gas-phase dissociative ionization e⁻ + RuEt(CO)2 → Ru(CO)2⁺ + C2H5 + 2 e⁻ by r2SCAN-D4//ωB97X-D3(BJ) (remark: not checked against measurements) => thermodynamic threshold (T = 0 K) 10.05 eV
gas-phase dissociative ionization e⁻ + AlMe2(vinyl) → AlMe(vinyl) + CH3⁺ + 2 e⁻ by CCSD(T)//ωB97X-D3(BJ) (remark: not checked against measurements) => thermodynamic threshold (T = 0 K) 13.37 eV
Sb substituting for one Si atom at a depth of 4.2 Å in Si-terminated TaSi2(10-12) by r2SCAN+rVV10 on rescaled rev-vdW-DF2 geometries (remark: the same calculation in rev-vdW-DF2 missed its lab check on pure metals) => ΔE_sub (Sb from SbH3(g) − 3/2 H2(g), Si to Si(s)) 0.36 eV
clean (110) surface of tungsten, HfCl4 adsorbed on a full inhibitor layer of butyltrihydroxysilane (bound by Si(nBu)(OH)3 → SiC4H11O3* + ½ H2; 5.4 per nm²), 1.48 nm² supercell by transition-state theory on optB88-vdW//r2SCAN+rVV10 (remark: not checked against measurements; with estimated vibrations) => log10(k_des/s⁻¹) for molecular desorption at 150 °C 11.4, log10(k_des/s⁻¹) for molecular desorption at 250 °C 12.4, log10(k_des/s⁻¹) for molecular desorption at 350 °C 13.0
WSi2 in I4/mmm, Au_{i} diffusion by r²SCAN (remark: not checked against measurements) => migration barrier within the (001) plane 1.57 eV, upper bound on the barrier to 3D long-range migration, E_m 3.63 eV
surface decomposition of Al(C2H5)I* to Al(C2H5)* + I* on the Al termination of θ-CuAl2(001) by optB88-vdW//rev-vdW-DF2 (remark: the same calculation in rev-vdW-DF2 missed its lab check; the saddle has no imaginary mode on a rigid slab) => activation barrier relative to the adsorbed reactant 0.30 eV
a-Al2O3 with 7.2 F/nm², tricarbonyl(trimethylenemethane)ruthenium adsorbed, 1.11 nm² supercell by rev-vdW-DF2//r2SCAN+rVV10 (remark: not checked against measurements; one patch of a glass that a learned potential made; the slab has a lower form) => molecular E_ads, negative for exothermic adsorption -0.97 eV
Si–Si bond cleavage in the silicon cluster model SiH(SiH3)2-SiH3 by HF2⁻ in the presence of NH4⁺ in aqueous solution, 3 additional explicit water molecules, 1 M preassociated etchant, associative pathway by B3LYP-D4/C-PCM (remark: this method missed its lab check) => Gibbs energy change at 25 °C on going from the structure at the foot of the ωB97M-V barrier to the one at its top 142.3 kJ/mol
Ge(OH)⁺ + O + 2e⁻ channel in electron ionization of gaseous GeO(OH) by ωB97M-V//ωB97X-D3(BJ) (remark: not checked against measurements) => thermodynamic threshold (T = 0 K) 10.80 eV
amorphous HfO2 with 6.7×10¹⁴ OH/cm², reaction O-H* + HfCp(NMe2)3 → O-Hf(C5H5)(NMe2)2* + HNMe2 (HfCp(NMe2)3 = (cyclopentadienyl)tris(dimethylamido)hafnium) at a full inhibitor layer of trichloro(propyl)silane (bound by Si(nPr)Cl3 + H* → SiC3H7Cl2* + HCl; 2.5 per nm²), 1.19 nm² periodic slab, gas held at 10 Pa by transition-state theory on r2SCAN+rVV10 (remark: not checked against measurements; a higher saddle may lie on the way; a spectator ligand has slipped on or left its metal; an unconfirmed saddle; one patch of a glass that a learned potential made; with estimated vibrations) => log10 of the site-normalized net reaction rate in s⁻¹ at 150 °C, with competing channels neglected -30.7, log10 of the site-normalized net reaction rate in s⁻¹ at 250 °C, with competing channels neglected -26.2, log10 of the site-normalized net reaction rate in s⁻¹ at 350 °C, with competing channels neglected -23.2
Si0.5Ge0.5(100)-2×1 with one H saturating the dangling bond of each dimer atom, etch step (*Ge)2SiH2 → the surface without it + SiH2(g) (SiH2 leaving; once the site has reacted with 1 H2), at the silicon atom that originally has 1.49 and 1.49 Å Si-H bonds and 2.38 and 2.38 Å Si-Ge bonds, losing the 2.38 Å bond, 1.22 nm² per cell by HSE06-D3(BJ)//r2SCAN+rVV10 (remark: its k-points omit Γ, so the gap may be too wide; one random arrangement of the alloy) => theoretical band gap of the thin slab before the reaction step, including surface states 2.12 eV, highest occupied level of the slab relative to the vacuum level before reaction -5.27 eV, slab conduction band minimum (CBM) including surface states, relative to vacuum, before reaction -3.15 eV, theoretical electronic gap of the thin product slab (surface states included, no gas-phase products present) 1.06 eV, highest occupied eigenvalue of the reacted slab, referenced to the vacuum level, with no gas-phase products present -5.34 eV, lowest unoccupied orbital energy ε_LUMO of the slab relative to E_vac (post-step, any volatile product removed) -4.29 eV
amorphous Si3N4 with 4.3 NH2 and 4.3 NH per 100 Å² of surface, SiH2I2 adsorbed, 1.16 nm² supercell by r2SCAN+rVV10 (remark: not checked against measurements; one patch of a glass that a learned potential made; the adsorbed molecule has a nearly broken bond; the slab has a lower form) => molecular E_ads, negative for exothermic adsorption -1.04 eV
SiHN(C(CH3)(NCH(CH3)2))(CH(CH3)2) adsorbed on Co(0001) by RPBE//rev-vdW-DF2 (remark: the same calculation in rev-vdW-DF2 missed its lab check) => formation energy w.r.t. CH4(g) + NH3(g) + SiH4(g) + H2(g) 8.14 eV
gas-phase reaction ReCp(CO)2(PF3) → ReCp(CO)2 + PF3 by r2SCAN-D4//PBE0-D3(BJ) (remark: not checked against measurements) => bond dissociation enthalpy at 298 K 290.2 kJ/mol
bare Mo(110), ordered monolayer of the carboxylic acid C13H23F3O2 (R-COOH → RCOO* + ½ H2, R = 12,12,12-trifluorododecyl), 4.09 molecules per nm², 2 per cell by rev-vdW-DF2 (remark: not checked against measurements; a carboxylate has bent over, and binds through its carbon too) => reaction energy per molecule relative to the uncoated surface and gas-phase molecules (negative = favorable) -3.32 eV, reaction energy per unit area relative to the uncoated surface and gas-phase molecules (negative = favorable) -13.6 eV/nm²
P_S in free-standing monolayer 1T-ZrS2 by rev-vdW-DF2 (remark: a carrier spreads over the cell; a lower bound, as the guest's own compounds aren't counted; not checked against measurements) => neutral-defect formation energy (zirconium-rich, P from black phosphorus) 0.49 eV, neutral-defect formation energy (sulfur-rich, P from black phosphorus) 2.84 eV
4H-SiC, Cl substituting for C, 4H polytype, charge 0, spin 1/2, on the hexagonal site of C, about Cs symmetry, nucleus: Cl with 3 Si at 2.20 to 2.51 Å, part of the defect, 2.51 Å from the atom with the most spin by HSE06 (remark: the isotropic part lacks core polarization; in a test radical the isotropic part was over 25% off the all-electron value) => smallest-magnitude principal component of A(³⁵Cl) 40.0 MHz, principal component of A(³⁵Cl) with the second-largest magnitude 40.0 MHz, ³⁵Cl A-tensor eigenvalue with the largest absolute value 46.7 MHz
COH adsorbed on the Ru (10-15) facet by RPBE//rev-vdW-DF2 (remark: the same calculation in rev-vdW-DF2 missed its lab check) => reaction energy to form it from the gases CH4, H2O and H2 1.68 eV
hexagonal La2O3 in P-3m1, C on O's site, on the 1a site with 6 La + 6 O neighbours at a mean 2.94 Å, with the pure elements as reservoirs by HSE06 (remark: not checked against measurements) => formation energy ΔE_f with the Fermi level at the center of the bandgap 7.58 eV, most stable charge state with the Fermi level at midgap 2 e, formation energy E_f of the defect with charge +4 for a Fermi level at the top of the valence band -2.89 eV, formation energy E_f of the defect with charge +2 for a Fermi level at the top of the valence band 2.31 eV, formation energy E_f of the defect with charge +1 for a Fermi level at the top of the valence band 5.29 eV, formation energy E_f of the defect with charge 0 for a Fermi level at the top of the valence band 8.29 eV
reaction Si(SiH3)(OH)F-SiH3 + H2O (Si-Si cleavage, aqueous, Si cluster model), extra explicit H2O: 3, medium: pure water, mechanism: associative by LC-ωPBE-D3(BJ)/SMD//B3LYP-D4 (remark: this method missed its lab check) => free energy of the pre-reaction complex with respect to the isolated reactants at 25 °C 11.0 kJ/mol, ΔG(separated reactants → TS1) for Si-O formation with 2 H transfers at 25 °C 56.8 kJ/mol, Gibbs free energy of the intermediate (adduct) relative to the separated reactants at 25 °C 57.6 kJ/mol, second transition-state free energy at 25 °C for silicon–silicon bond cleavage with 3 hydrogen transfers, referenced to infinitely separated reactants 94.9 kJ/mol, relative free energy of the product complex (PC) at 25 °C, with the sum of the isolated reactants set to zero -99.9 kJ/mol
oxygen-vacancy–nitrogen complex near the interface of an amorphous HfO2 film on amorphous InGaZn4O7, 6.7 Å from interface 1 on the amorphous InGaZn4O7 side by HSE06 (remark: one site in one model) => total spin magnetization in charge state -1 0.00 μB, nearest-neighbor distance of the N atom, to Ga, charge state -1 1.871 Å, IAO charge of the N atom, charge state -1 -1.12 e
O_i in a-Ga-Zn-O (Ga:Zn = 2:1), site where the 0 charge state forms a peroxide anion, each O coordinated to two Ga, at 2.06 and 2.22 Å for one O and 1.95 and 2.08 Å for the other by r²SCAN (remark: a learned potential made the glass; not checked against measurements, and a related check on crystals missed; a single hole may be bound too weakly; one site in one model) => effective correlation energy U 0.12 eV
MoCl5 adsorbed on bare cubic TaN(100), distorted, coverage 0.65 per nm², intact by r2SCAN+rVV10 (remark: the thin slab distorts; the surface is metastable, as it has a lower form) => d_min(Mo_ads-Ta_surf) 2.76 Å, d_min(Cl_ads-Ta_surf) 2.41 Å, d_min(Mo_ads-N_surf) 2.23 Å, largest Δr(Mo–Cl) upon adsorption 0.281 Å
Si2H6(ads) → SiH3SiH2(ads) + H(ads) on C54 TiSi2(111) (Si termination, N(CH3)2 precoverage 3.7 nm⁻²), surface cell area 1.36 nm² by optB88-vdW//rev-vdW-DF2 (remark: the same calculation in rev-vdW-DF2 missed its lab check on clean surfaces' barriers; an adsorbed state may be short-lived; it may split as it lands; the layer rearranges into a higher form than its reference, and a lower one may exist; the barrier may be far too high, as the top wasn't joined to the reactant; no saddle, as the path falls straight to the products) => ΔE_max of the proposed path vs. adsorbed reactant 1.08 eV